Simulation summary

Formula	Space group	Case	Method	Remark	Result	experimental value
full-Heusler AlRu2Ti	-	-	MACE-MPA-0 (machine-learned potential)	-	shear modulus (Hill average) 104.5 GPa; Young's modulus (Hill average) 266.9 GPa; elastic constant C11 392.7 GPa; elastic constant C12 102.0 GPa; elastic constant C44 83.64 GPa; Poisson's ratio (Hill average) 0.276	-
Co6PtPd	P4/mmm	+1.2% uniaxial strain along [110]	DFT (LDA)	-	density of states within about 0.2 eV of the Fermi level 1.163 states/eV per atom; spin polarisation near the Fermi level -71.15 %; largest spin moment on one atom 1.815 μB	-
SrGe2I6	C2/m, No. 12	+2% (001) biaxial strain	rev-vdW-DF2	-	volume 40.0 Å³ per atom	-
NbRuCo4	F-43m	-	DFT-PBEsol	-	density of states within about 0.2 eV of the Fermi level 1.361 states/eV per atom; spin polarisation near the Fermi level -40.64 %; shear modulus (Hill average) 108.4 GPa; Young's modulus (Hill average) 282.6 GPa; elastic constant C11 373.5 GPa; elastic constant C12 172.8 GPa	-
Ni3Pt4Co	I4/mmm, No. 139	under 3 GPa pressure	DFT-PBEsol	-	change in volume -1.149 %	-
FePd3Pt5	Imm2	spins alternating (001) planes	DFT-HSE06	-	net magnetic moment 0.00 μB per atom	-
BiInSe2	R3m, No. 160	ε_[1-100] = +1%, uniaxial	r2SCAN+rVV10	-	lattice constant c 23.34 Å; density 6.821 g/cm³; mean distance to the nearest neighbour 2.960 Å; shortest distance from Se to its first shell of neighbours 2.894 Å; longest distance from Se to its first shell of neighbours 3.037 Å; mean transverse strain -0.330 %	-
RhIrBaO6	P-31c, No. 163	-	DFT-r2SCAN	-	density 6.521 g/cm³; mean distance to the nearest neighbour 2.027 Å; lattice constant a 5.290 Å; lattice constant c 11.11 Å	-
ordered CrAl0.5In0.5Se3	Cm, No. 8	alternating spin-up and spin-down (001) planes	DFT (LDA)	doubtful: it includes the strain energy of another functional's geometry	energy relative to the ferromagnetic start 0.97 meV per Cr atom	-
Cu5Co	C2/m, No. 12	-	DFT-PBEsol	-	density of states within about 0.2 eV of the Fermi level 0.844 states/eV per atom; spin polarisation near the Fermi level -58.96 %; largest spin moment on one atom 1.284 μB	-
Ni2B (dinickel boride)	I4/mcm, No. 140	ε_[001] = +0.5%, uniaxial	DFT-PBEsol	-	theoretical band gap 0.00 eV	unstrained Ni2B (I4/mcm): band gap = 0 eV (metallic, no gap)
Cs2LiCrBr6	P-3m1	spins 120° spiral	LDA+U	-	largest spin moment on one atom 2.983 μB; energy relative to the parallel start 0.157 meV per Cr atom	-
La3Co7Pd2	R-3m	on the lattice of La3Ir7Pd2	DFT-r2SCAN	-	mean distance to the nearest neighbour 2.656 Å; mean distance from the Co site to its first shell of neighbours 2.681 Å	-
TaSrNO2	Pmc21, No. 26	+2% uniaxial deformation along [010], cell otherwise fixed	DFT-HSE06	-	onset of strong absorption (10 per μm) 3.990 eV; reflectance at 589 nm 16.59 %; refractive index at 589 nm 2.375; extinction coefficient at 589 nm 0.000; refractive index at 193 nm 2.278; extinction coefficient at 193 nm 0.959	-
ordered In0.75Ga0.25Te	-	free-standing 2D crystal, uniaxial Δa/a0 = -1.5%, with a the shortest lattice vector	HSE06@PBE	-	theoretical smallest direct gap 2.114 eV	-
AgCuCo6	Pmm2, No. 25	under 5 GPa pressure	DFT-PBEsol	-	net magnetic moment 1.24 μB per atom	-
Al5PtCoTa	Pmm2, No. 25	-	DFT-PBEsol	-	lowest optical phonon at the zone centre (negative if imaginary) 89.77 cm⁻¹	-
ordered Mg0.2Cd0.4Zn0.4O	C2221, No. 20	-	SG4	-	median energy of the optical transitions 4.285 eV; energy relative to the I-4m2 order -4.274 meV/atom	-
MgAsP	C222, No. 21	-	DSH	-	theoretical band gap 1.81 eV	-
Al4In2N5As	P3m1, No. 156	-	PET-OMat-S (machine-learned potential)	without LO-TO splitting	highest zone-center phonon frequency 751 cm⁻¹	-
C7H5N (phenyl cyanide)	Pc, No. 7	-	DFT (LDA)	doubtful: it includes the strain energy of another functional's geometry	formation energy 0.19 eV per atom	-
KMnCl3	Pm-3m	-	HISS	-	net magnetic moment 0.00 μB per atom	-
AlBr2I	C2/m, No. 12	-	r2SCAN+D3(BJ)	-	bulk modulus 19 GPa	-
MoW2Se6	P-6m2, No. 187	+0.75% (0001) biaxial strain	sX-LDA	-	theoretical smallest direct gap 1.472 eV	-
ScTiCo2	P4/mmm	-	PET-OMat-S (machine-learned potential)	-	bulk modulus 130 GPa	-
CoTaSc2	Imm2, No. 44	-	PBEsol+DMFT	-	largest lasting moment of a d shell in the paramagnet 0.253 μB; largest instantaneous moment of a d shell 1.459 μB; mass enhancement of the quasiparticles 1.157	-
Y4GeBiSe2	P2/m, No. 10	-	GAM	-	theoretical band gap 0.00 eV	-
VHf2S4Te2	Cm, No. 8	-	PBEsol+DMFT	-	theoretical band gap 0.00 eV	-
Ag2BaGeSe4	I-42m, No. 121	-	DFT-HSE06	-	theoretical band gap 0.96 eV	Ag2BaGeSe4 (orthorhombic, I222): band gap = 1.57 eV
Zn3Li4	R-3m, No. 166	initialized in the R-3m phase	rMS-RPBEl	doubtful: it includes the strain energy of another functional's geometry	formation energy -0.13 eV per atom	-
ordered PbS0.4Se0.4Te0.2	C2/m, No. 12	-	BLYP	-	theoretical smallest direct gap 0.484 eV	-
Mo3TiSe2Te6	P3m1, No. 156	-	DFT-HSE06	-	density of states within about 0.4 eV of the Fermi level 0.114 states/eV per atom	-